Calculations on Al$_3$Au$_2$CuHf$_3$ (P-62m) with r2SCAN yield a Hf 5d PDOS per atom integrated over occupied states of 3.1, an occupied Hf 5d band centre relative to E$_F$ of -2.75 eV, a Cu 3d PDOS per atom integrated over occupied states of 9.6, an occupied Cu 3d band centre relative to E$_F$ of -4.42 eV, an Au 5d PDOS per atom integrated over occupied states of 9.4 and an occupied Au 5d band centre relative to E$_F$ of -6.18 eV.

Calculations on H$_2$O$_6$P$_2$RbV (Cmc2$_1$) with r2SCAN+U yield a spin splitting between the valence band edges of 1.63 eV and a spin splitting between the conduction band edges of 1.28 eV.

With r2SCAN, we obtain for CuHfRhZr (Amm2) a B$_0$ of 147 GPa.

Calculations on AsNiP$_2$Si (Cm) with r2SCAN yield an average Bader volume of Ni of 11.7 Å^3, an average Bader volume of Si of 11.9 Å^3, an average Bader volume of As of 20.0 Å^3 and an average Bader volume of P of 18.9 Å^3.

Calculations on Al$_3$Cu$_2$FeTi$_3$ (P-62m) with r2SCAN yield a N_3d(E$_F$) of Ti in states/(eV·Ti atom) of 0.96, a N_3d(E$_F$) of Fe in states/(eV·Fe atom) of 0.25, a N_3d(E$_F$) of Cu in states/(eV·Cu atom) of 0.17 and a N_3p(E$_F$) of Al in states/(eV·Al atom) of 0.27.

Calculations on TaFe5 (F-43m) with r2SCAN yield a shear modulus G of 105 GPa, a modulus of elasticity in tension of 265 GPa, a negative ratio of transverse to axial strain of 0.26, a density ρ of 9.98 g/cc, a B of 182 GPa and a universal anisotropy index A^U of 0.09.

Calculations on KMn5Se8 (C2/m) with r2SCAN yield a D(E$_F$) of 0.43 per eV per atom.

Calculations on AuBi$_3$Pd$_{12}$ (P4/mmm) with r2SCAN yield a shear modulus G of 45.9 GPa, a modulus of elasticity in tension of 125 GPa, a negative ratio of transverse to axial strain of 0.36, a density ρ of 13 g/cc, a B of 147 GPa and a universal anisotropy index A^U of 0.25.

With r2SCAN + SOC, we obtain for C$_{12}$H$_{22}$O$_6$Zn (P-1) a VB spin splitting of 0.00 meV, a valence-band linear Rashba/Dresselhaus spin-splitting coefficient of 0.00 eV Å, a conduction band spin-splitting energy of 0.00 meV and a CB spin-splitting coefficient α of 0.00 eV Å.

With GW (G₀W₀@r2SCAN), we obtain for H$_6$Mg$_2$Ru (Fm-3m) a calculated direct gap E$_g$^dir of 4.75 eV, a quasi-particle pole strength at the valence band top of 0.76, a quasiparticle renormalization factor Z at the CBM of 0.80, a calculated band gap with SOC of 4.69 eV and a calculated spin-orbit-corrected direct band-gap energy of 4.69 eV.

Calculations on Hf3ZrIn2C2 (P3m1) with r2SCAN yield a DOS at the Fermi level (SOC included) of 0.24 per eV per atom.

Calculations on Ba$_2$NSbZn (P2$_1$/m) with r2SCAN+rVV10 yield an electric field gradient (EFG) V$_{zz}$ at zinc nuclei of 13.4 ×10²¹ V/m², an EFG asymmetry (Zn) of 0.78, a Zn quadrupolar coupling constant C$_Q$ (absolute value) of 39.5 MHz, a highest NQR transition frequency for Zn of 10.8 MHz, an electric field gradient (EFG) V$_{zz}$ at antimony nuclei of 8.40 ×10²¹ V/m² and an EFG asymmetry (Sb) of 0.88.

Calculations on C$_{40}$H$_{24}$CuN$_6$O$_6$ (P-1) with r2SCAN+rVV10 yield a formation energy of 0.1 eV/atom.

Calculations on Ce2Ni3BeSi4 (P-4m2) with r2SCAN yield a ħω_p (intraband, unscreened) of 2.86 eV, a minimum unscreened plasma energy over polarizations of 1.68 eV, a lowest plasmon energy of 16.51 eV, a solar-weighted absorptance of an optically thick sample of 46 %, a VLT (10 nm film) of 30 % and a spectral width of the hyperbolic regime of 0.00 eV.

Calculations on MoNb$_2$Rh (P4/mmm) with r2SCAN yield a color coordinate L* of 85, an a* of 0.00, a color parameter b* of 7 and a CIE 1976 a,b chroma of 7.

With r2SCAN, we obtain for BiNaO$_6$Y$_2$ (R3) an electron effective mass m$_n$* (density of states) of 0.75 m₀, a N$_c$ at 300 K of 1.6e+19 per cm³, a CB1–CB2 separation of 4.10 eV, an effective mass of holes of 16 m₀, a hole DOS effective mass of 27 m₀ and a valence band effective density of states N$_v$ at 300 K of 3.6e+21 per cm³.

Calculations on RuSSn (P2$_1$/c) with r2SCAN yield an atomic volume of 19 Å3/atom.

Calculations on CaLa2Sn5 (Cmcm) with r2SCAN yield a Sn–Sn nearest-neighbor distance of 3.04 Å, a nearest-neighbour bond length d(Ca–Sn) of 3.11 Å and a nearest-neighbour bond length d(La–Sn) of 3.32 Å.

Calculations on Cu$_4$Sc$_5$Ti (P4/mmm) with r2SCAN yield a D(E$_F$) of 0.73 per eV per atom.

Calculations on AlCoFe$_7$Nb$_3$ (P3m1) with r2SCAN yield a B$_0$ of 174 GPa.

With r2SCAN+rVV10, we obtain for MgSbY (I4/mmm) a ħω_p (intraband, unscreened) of 3.73 eV, a minimum unscreened plasma energy over polarizations of 1.80 eV, a lowest plasmon energy of 14.29 eV, a solar-weighted absorptance of an optically thick sample of 52 %, a VLT (10 nm film) of 36 % and a spectral width of the hyperbolic regime of 0.12 eV.

Calculations on GaSnY (I4$_1$md) with r2SCAN yield an interband contribution to ε$_2$ at 0.5 eV of 65, an interband contribution to ε$_2$ at 0.75 eV of 49, an interband contribution to ε$_2$ at 1 eV of 31, an interband contribution to ε$_2$ at 1.25 eV of 27, an interband contribution to ε$_2$ at 1.5 eV of 26 and an interband contribution to ε$_2$ at 2 eV of 17.

With r2SCAN, we obtain for LiNb2B6 (P6/mmm) a N_4d(E$_F$) of Nb in states/(eV·Nb atom) of 0.57 and a N_2p(E$_F$) of B in states/(eV·B atom) of 0.12.

Calculations on CaRhSr$_3$ (Ima2) with r2SCAN yield a D(E$_F$) of 0.58 per eV per atom.

Calculations on Mo$_5$NbW$_4$ (P4/mmm) with r2SCAN yield an electric field gradient (EFG) V$_{zz}$ at niobium nuclei of 1.38 ×10²¹ V/m², an EFG asymmetry (Nb) of 0.00, a Nb quadrupolar coupling constant C$_Q$ (absolute value) of 10.7 MHz and a highest NQR transition frequency for Nb of 1.78 MHz.

Calculations on Ge$_2$Pt$_7$Zr (I4/mmm) with r2SCAN yield a second-order elastic constant C$_{11}$ of 300 GPa, a second-order elastic constant C$_{12}$ of 189 GPa, a second-order elastic constant C$_{13}$ of 167 GPa, a second-order elastic constant C$_{33}$ of 271 GPa, a second-order elastic constant C$_{44}$ of 74.1 GPa and a second-order elastic constant C$_{66}$ of 115 GPa.

With r2SCAN, we obtain for Ge$_2$La$_2$Ni (C2/m) a Ge 4s PDOS per atom integrated over occupied states of 1.3, an occupied Ge 4s band centre relative to E$_F$ of -8.42 eV, a Ge 4p PDOS per atom integrated over occupied states of 2.9 and an occupied Ge 4p band centre relative to E$_F$ of -2.34 eV.

Calculations on GaMg$_2$N$_4$Ta (Pmn2$_1$) with HSE06 yield a calculated band gap of 4.3 eV.

Calculations on C10H17NO5S (C2) with r2SCAN+rVV10 yield a calculated band gap of 4.5 eV.

Calculations on C13H14N2O6 (P1) with r2SCAN + SOC yield a r2SCAN E$_g$ w/ SOC of 1.74 eV.

Calculations on TlHfTaO6 (P42nm) with r2SCAN yield a ⟨q$_{Bader}$⟩(Tl) of 1.72 e, a ⟨q$_{Bader}$⟩(Hf) of 2.76 e, a ⟨q$_{Bader}$⟩(Ta) of 3.07 e and a ⟨q$_{Bader}$⟩(O) of -1.26 e.

Calculations on FeHf$_2$P (P2$_1$/m) with r2SCAN yield a N_5d(E$_F$) of Hf in states/(eV·Hf atom) of 0.43, a N_3d(E$_F$) of Fe in states/(eV·Fe atom) of 0.48 and a N_3p(E$_F$) of P in states/(eV·P atom) of 0.074.